Crystal, Case, Method, Remark, "Average Al-Ni back-bond ICOHP before surface modification (bonds that stay intact, surface Al that receives 2 added O) [eV]", "Mean ICOHP of the intact Al–Ni back bonds after modification, for surface Al bonded to 2 added O [eV]"
clean NiAl(110) surface after uptake of 4.3 O atoms/nm², cell area 0.92 nm², r2SCAN+rVV10, from a provisional projection, -1.42, -1.00